We ran rSCAN on K2HfHF5 [Amm2] (16 GPa) and found that its onset of strong absorption (10 per μm) is 6.288 eV, its reflectance at 589 nm is 6.207 %, its refractive index at 589 nm is 1.664, its extinction coefficient at 589 nm is 0.000, its refractive index at 193 nm is 2.195 and its extinction coefficient at 193 nm is 0.332.

When 2H-tungsten ditelluride [P6_3/mmc] is calculated with HSE, the onset of strong absorption (10 per μm) is 1.724 eV, the reflectance at 589 nm is 40.83 %, the refractive index at 589 nm is 4.349, the extinction coefficient at 589 nm is 0.886, the refractive index at 193 nm is 1.609 and the extinction coefficient at 193 nm is 2.522.

When perovskite bismuth indate [Pna2_1] (ε_biax = +1.5% in the (100) plane) is calculated with r²SCAN, the onset of strong absorption (10 per μm) is 3.599 eV, the reflectance at 589 nm is 17.74 %, the refractive index at 589 nm is 2.455, the extinction coefficient at 589 nm is 0.000, the refractive index at 193 nm is 1.986 and the extinction coefficient at 193 nm is 1.475.

We ran r²SCAN on β-SrGeP2O8 (ε_biax = -2.4% in the (001) plane) and found that its onset of strong absorption (10 per μm) is 6.761 eV, its reflectance at 589 nm is 6.698 %, its refractive index at 589 nm is 1.698, its extinction coefficient at 589 nm is 0.000, its refractive index at 193 nm is 1.975 and its extinction coefficient at 193 nm is 0.046.

When strontium oxide (SrO) [P6_3/mmc] (ε_biax = +1% in the (11-20) plane) is calculated with HSE, the onset of strong absorption (10 per μm) is 5.214 eV, the reflectance at 589 nm is 8.964 %, the refractive index at 589 nm is 1.855, the extinction coefficient at 589 nm is 0.000, the refractive index at 193 nm is 2.242 and the extinction coefficient at 193 nm is 0.383. In the lab, unstrained SrO (Fm-3m) shows a refractive index of 1.87 (at 589.3 nm, 293 K).

We ran r²SCAN on ordered Hf0.5Zr0.5SiC2 [P3m1] and found that its onset of strong absorption (10 per μm) is 1.249 eV, its reflectance at 589 nm is 26.84 %, its refractive index at 589 nm is 2.793, its extinction coefficient at 589 nm is 0.940, its refractive index at 193 nm is 2.682 and its extinction coefficient at 193 nm is 2.099.

When ordered Hf0.5Zr0.5GeO4 [P-42m] is calculated with r²SCAN, the onset of strong absorption (10 per μm) is 4.210 eV, the reflectance at 589 nm is 16.84 %, the extinction coefficient at 589 nm is 0.124, the refractive index at 193 nm is 2.513 and the extinction coefficient at 193 nm is 0.615.

We ran r2SCAN+rVV10 on CS2 [Cmce] (-2.4% biaxial strain in the (001) plane) and found that its onset of strong absorption (10 per μm) is 3.349 eV, its reflectance at 589 nm is 17.71 %, its refractive index at 589 nm is 2.453, its extinction coefficient at 589 nm is 0.000, its refractive index at 193 nm is 1.248 and its extinction coefficient at 193 nm is 0.066.

We ran M06-SX on silver gallium selenide (AgGaSe2) [P4_2/m] (at the lattice parameters of AuGaSe2) and found that its onset of strong absorption (10 per μm) is 4.297 eV, its reflectance at 589 nm is 14.58 %, its refractive index at 589 nm is 2.235, its extinction coefficient at 589 nm is 0.000, its refractive index at 193 nm is 2.334 and its extinction coefficient at 193 nm is 1.389. Measurements on unstrained AgGaSe2 (chalcopyrite, I-42d) find a refractive index of 2.6 (mid-infrared).

We ran rev-vdW-DF2 on ZnSnSSe [P63mc] and found that its onset of strong absorption (10 per μm) is 1.918 eV, its reflectance at 589 nm is 32.47 %, its refractive index at 589 nm is 3.466, its extinction coefficient at 589 nm is 0.765, its refractive index at 193 nm is 1.861 and its extinction coefficient at 193 nm is 1.967.

When Pb6S2SeTe3 [C2/m] (ε_biax = -0.75% in the (001) plane) is calculated with r²SCAN, the onset of strong absorption (10 per μm) is 1.624 eV, the reflectance at 589 nm is 56.91 %, the refractive index at 589 nm is 6.514, the extinction coefficient at 589 nm is 2.004, the refractive index at 193 nm is 0.894 and the extinction coefficient at 193 nm is 1.389.

When AgTaO3 [C2/m] is calculated with TM, the onset of strong absorption (10 per μm) is 3.222 eV, the reflectance at 589 nm is 19.29 %, the refractive index at 589 nm is 2.566, the extinction coefficient at 589 nm is 0.010, the refractive index at 193 nm is 2.057 and the extinction coefficient at 193 nm is 1.320.

When CsSrBi [P4/nmm] (at 2 GPa) is calculated with HSEsol, the onset of strong absorption (10 per μm) is 2.175 eV, the reflectance at 589 nm is 30.25 %, the refractive index at 589 nm is 3.399, the extinction coefficient at 589 nm is 0.373, the refractive index at 193 nm is 1.056 and the extinction coefficient at 193 nm is 1.208.

When ordered ZnS0.625Se0.25Te0.125 [P3m1] (ε_biax = -0.75% in the (0001) plane) is calculated with GGA-PBEsol, the onset of strong absorption (10 per μm) is 3.027 eV, the reflectance at 589 nm is 24.47 %, the refractive index at 589 nm is 2.952, the extinction coefficient at 589 nm is 0.128, the refractive index at 193 nm is 1.978 and the extinction coefficient at 193 nm is 2.303.

When Rb3CoH6 [Fm-3m] (ε_biax = +1.2% in the (111) plane) is calculated with TASK, the onset of strong absorption (10 per μm) is 5.282 eV, the reflectance at 589 nm is 7.209 %, the refractive index at 589 nm is 1.734, the extinction coefficient at 589 nm is 0.000, the refractive index at 193 nm is 1.068 and the extinction coefficient at 193 nm is 1.654.

We ran GGA-PBEsol on TaCoSi [F-43m] and found that its onset of strong absorption (10 per μm) is 1.785 eV, its reflectance at 589 nm is 52.37 %, its refractive index at 589 nm is 6.050, its extinction coefficient at 589 nm is 1.053, its refractive index at 193 nm is 2.032 and its extinction coefficient at 193 nm is 3.137.